DFT results

Q: What does r2SCAN ΔSCF give for As on Ge's site next to Sb on Ge's site in rutile GeO2 (P42/mnm) (charge 0, atom: Sb with 6 O at 1.91 to 1.97 Å, part of the defect) (remark: such values missed their lab check, which had only other elements)?
A: The Sb 3d core-level binding energy shift relative to substitutional Sb on the Ge site in charge state +1 is -0.74 eV, the Sb 3d initial-state CLS vs. Sb_Ge (q = +1) is -0.64 eV and the final-state component of the Sb 3d CLS (vs. Sb_Ge with q = +1) is -0.10 eV.